When one impact of a neutral 15 eV He atom on clean (100)-oriented tungsten surface (target at 0 K, bombarded at normal incidence, line of incidence 1.46 and 1.59 Å from two W atoms in the top surface plane, depth zero at the highest host atom, negative on the vacuum side) is calculated with r²SCAN molecular dynamics (remark: one trajectory, not a mean), the distance from the projectile to its nearest atom (at 0.5 fs) is 3.49 Å, the distance from the projectile to its nearest atom (at 2.9 fs) is 2.91 Å, the distance from the projectile to its nearest atom (at 5.4 fs) is 2.38 Å, the distance from the projectile to its nearest atom (at 7.9 fs) is 1.91 Å, the distance from the projectile to its nearest atom (at 10.5 fs) is 1.58 Å and the distance from the projectile to its nearest atom (at 13.6 fs) is 1.54 Å.
We ran r²SCAN+rVV10 on iPrOH adsorbed on TiN(111), with a full layer of O in the places of the next N (adsorbed as the whole molecule, 1.08 per square nanometre) (remark: an idealized termination; a bond of the surface opens) and found that its net Bader charge on the adsorbate is 0.12 e and its work function change on adsorption is -2.49 eV.
When a free-standing (111) film of 5 cation layers cut from polar orthorhombic (Pca21) Hf0.5Zr0.5O2 (polar axis c, Hf and Zr in alternate planes, with 1 NH3 taken up on each face per 45 Å² cell) is calculated with r²SCAN+rVV10 (remark: not checked against measurements), the mean bond length of O bound to 4 cations (at the polarization's positive face) is 2.18 Å and the mean Bader charge of O bound to 4 cations (at the polarization's positive face) is -1.35 e.
When Al incorporated on the Sn sublattice (AlSn) in tetragonal rutile SnO$_{2}$ (defect charge of -1) is calculated with PBEsol, the on-site force constant of Al (softest direction) is 10.1 eV/Å², the on-site force constant of Al (intermediate direction) is 11.9 eV/Å² and the on-site force constant of Al (stiffest direction) is 17.3 eV/Å².
We ran ωB97X-D3(BJ) on gaseous GaMe2⁻ (singlet, anion of: dimethylgallium) and found that its Hirshfeld charge on the Ga atom is -0.21 e and its Hirshfeld charge on each methyl ligand is -0.39 e.
We ran rev-vdW-DF2//r²SCAN+rVV10 on AlEt3 adsorbed on amorphous SiO2 with 4.1 Si-CH3 per nm² (adsorbed as the whole molecule, 0.69 per square nanometre) (remark: not checked against measurements; one small patch, and a learned potential made the glass; counts from the monomer, though the vapour can be largely dimers; at best metastable, as a reacted form is lower in r2SCAN+rVV10) and found that its adsorption energy (negative if bound) is -0.87 eV.
We ran r²SCAN+rVV10 on a rutile cell of 16 TiO$_{2}$ formula units with 2 Ti replaced with Al and 1 O atom removed (fully strained (110) epilayer on SnO$_{2}$, lowest-energy configuration sampled, SG P1, axes as in ideal rutile, a ≤ b) (remark: not checked against measurements; the rutile cell can't hold a distortion that may lower it; for one orientation of the dopants; the cell is polar, so this may be a frozen ferroelectric's response; undoped rutile TiO2 comes out much too soft; includes local shifts around the defects) and found that its ionic polarization from formal charges is 7.9 μC/cm².
We ran B3LYP-D4/C-PCM on the third intermediate in the aqueous cleavage of the Si-N bond of Si(NH2)3-N(SiH3)2 (a cluster model of silicon nitride) by F⁻ with NH4⁺ (3 further explicit waters, etchant at 1 mol/L, its parts already together, associative path; at this point: adduct) and found that its Si-N distance (bond to the leaving group) is 1.853 Å.
When an ordered monolayer of the alkyne C20H38 (R-C≡CH → RCC* + ½ H2, R = octadecyl) on bare (111)-oriented copper surface (molecular coverage 4.55 nm⁻², 1 per periodic cell) is calculated with rev-vdW-DF2 (remark: this kind of calculation missed its lab check), the monolayer thickness (from the uncoated surface's top atom to the molecules', not counting H) is 19.8 Å.
When an O atom (bonded to 3 In; 2.65 Å from the defect) at an O vacancy (charge +2; the missing O was bonded to 3 In and 1 Ga; nearest metals Ga at 1.9 Å, In at 2.3 Å, In at 2.5 Å, In at 2.5 Å and In at 3.4 Å) in amorphous In-Ga mixed oxide with a molar In-to-Ga ratio of 3:1 is calculated with LAK on r²SCAN geometries (remark: such values missed their lab check; a learned potential made the glass; includes a lasting rearrangement of the glass), the quadrupole coupling C_Q of ¹⁷O is 4.69 MHz.
We ran r²SCAN+rVV10 with HSE06 band edges on a Cr interstitial (Cr$_\text{i}$) in Ge$_{4}$Se$_{3}$S (space group P-1) (alloy with an ordered atomic arrangement) (remark: a lower state may be missing; a further charge may be stable) and found that its lowest stable charge is 0.00 e.
We ran r²SCAN on PBEsol geometries on randomly distributed Ir vacancies in AlIr (space group Pm-3m) (6.1 defects per 100 lattice sites, i.e. 12% of the Ir sublattice) and found that its rough share of the projected density of states at the Fermi level (on Ir) is 92 % and its rough share of the projected density of states at the Fermi level (on Al) is 8 %.